Simulation summary

hydroxylated rutile-SnO2(110) carrying 4.7 terminal OH nm⁻² and 4.7 bridging OH nm⁻², reaction O-H* + ZnCl2 → O-ZnCl* + HCl (first ligand exchange), surface cell area 1.29 nm² by r2SCAN+rVV10 (remark: this method missed its lab check on barriers; a higher saddle may lie on the way; sensitive to the slab's thickness) → barrier height referenced to the adsorbed state 1.18 eV, apparent activation energy (TS relative to the separated reactants) -0.45 eV, barrier for the back reaction of the adsorbed products 0.24 eV, max(E_j − E_i) over all states i and later states j of the reaction path, including the desorbed state 1.49 eV
clean TiN(100) surface, reaction Ru(dmbd)(CO)3 → Ru(dmbd)(CO)2* + CO* (Ru(dmbd)(CO)3 = tricarbonyl(2,3-dimethylbutadiene)ruthenium) at a full inhibitor layer of 3-hexyne (bound by hexyne → C6H9* + ½ H2; 2.8 per nm²), 1.78 nm² surface unit cell by optB88-vdW//r2SCAN+rVV10 (remark: not checked against measurements; an unconfirmed saddle; its electronic state is in doubt) → surface reaction barrier starting from the adsorbed state 2.24 eV
Si(100)-(2×1) surface with every surface dimer terminated by one H per atom, etch step (*Si)2(*SiH)SiH + HF(g) + NH3(g) → (*Si)2(*SiH)SiF + H2(g) + NH3(g) (HF replacing H, with NH3 as the proton's relay), surface unit cell of 1.18 nm² by r2SCAN+rVV10 (remark: this method missed its lab check on barriers; a barrierless path may exist; a higher saddle may lie on the way; the saddle covers only a later part of the step) → E(TS) − E(adsorbed state) 0.50 eV, energy of the transition state relative to the isolated reactants -0.44 eV
amorphous SiO2 with 4.1 OH per nm², etch step (*O)2SiF2 + FNO(g) → (*O)SiF3 + *ONO (FNO breaking the Si-O back bond; once the site has reacted with 1 HF), at the Si that starts bonded to F at 1.57, F at 1.58, O at 1.60 and O at 1.61 Å, whose 1.61 Å bond breaks, 1.45 nm² cell by RPBE//r2SCAN+rVV10 (remark: r2SCAN+rVV10 missed its lab check on barriers; a lower path may exist; one patch of a glass that a learned potential made; one site of one small amorphous model; the surface is metastable, as it has a lower form) → E_act (adsorbed reactants → TS) 0.80 eV, E(TS) − E(separated reactants) 0.66 eV, E_a,rev 0.78 eV
(0001) surface of β-Si3N4 terminated by NH2 (6.0 nm⁻²) and NH (6.0 nm⁻²), etch step (*N)2(*NH)Si(OH) + HF(g) → (*N)2SiF(OH)···*NH2 (HF adding across the Si-N back bond (to *NH)), 1.50 nm² supercell by r2SCAN+rVV10 (remark: this method missed its lab check on barriers; a higher saddle may lie on the way) → E_act (adsorbed reactants → TS) 1.26 eV, E(TS) − E(separated reactants) 0.53 eV, E_a,rev 0.20 eV
otherwise hydrogen-covered silicon (001)-(2×1) surface, reaction H2O(g) → OH* + H* (dissociative adsorption) at the two atoms of one dimer (bare Ge and bare Ge), surface cell area 2.36 nm² by r2SCAN+rVV10 (remark: this method missed its lab check on barriers) → barrier height referenced to the adsorbed state 0.66 eV, apparent activation energy (TS relative to the separated reactants) 0.03 eV, E_a,rev 1.55 eV
(100) germanium with a 2×1 dimer reconstruction and every dimer atom singly H-terminated, etch step (*Ge)2GeF2 + HCl(g) → (*Ge)GeClF2 + *GeH (HCl breaking the Ge-Ge back bond; once the site has reacted with 1 HF), 1.28 nm² supercell by r2SCAN+rVV10 (remark: this method missed its lab check on barriers) → E_act (adsorbed reactants → TS) 1.78 eV, E(TS) − E(separated reactants) 1.47 eV, E_a,rev 1.70 eV
vitreous ZrO2, reaction Zr-O + H2 → Zr-H + H-O of one molecule with one Zr-O bond, at one 2.16 Å bond selected for low product energy, attacked Zr coordinated by 6 O, leaving O by 3 Zr, Zr–O–Zr angles of 101° and 102° to the breaking bond by r2SCAN+rVV10 (remark: barely checked against measurements; a learned potential made the glass; other bonds change too; probably about 0.2 eV too low, to judge by coupled cluster on molecules; the search is unsure in glasses with a metal; the attacked bond doesn't fully break) → E_act with respect to the molecule's most favorable state next to the bond 0.12 eV
Mo(110) (clean surface), reaction Ru(tmm)(CO)3 → C7H5O3Ru* + H* (by C-H scission; Ru(tmm)(CO)3 = tricarbonyl(trimethylenemethane)ruthenium), 1.12 nm² surface unit cell by RPBE//r2SCAN+rVV10 (remark: r2SCAN+rVV10 missed its lab check on barriers; the adsorbed molecule has a nearly broken bond) → surface reaction barrier starting from the adsorbed state 0.56 eV
Ru(0001) (clean surface), reaction SiMe2(nBu)(NMe2) → C8H20NSi* + H* (by C-H scission; SiMe2(nBu)(NMe2) = butyl(dimethylamino)dimethylsilane), 1.01 nm² surface unit cell by r2SCAN+rVV10 (remark: this method missed its lab check on barriers; crowded by its periodic images) → surface reaction barrier starting from the adsorbed state 0.28 eV, apparent barrier (transition state vs. separated reactants) -1.54 eV
a-HfO2 with an OH site density of 6.7 sites/nm², reaction O-H* + MoO2Br2 → O-MoO2Br* + HBr, 1.19 nm² surface unit cell by optB88-vdW//r2SCAN+rVV10 (remark: r2SCAN+rVV10 missed its lab check on barriers; one patch of a glass that a learned potential made) → surface reaction barrier starting from the adsorbed state 0.89 eV, apparent barrier (transition state vs. separated reactants) -0.88 eV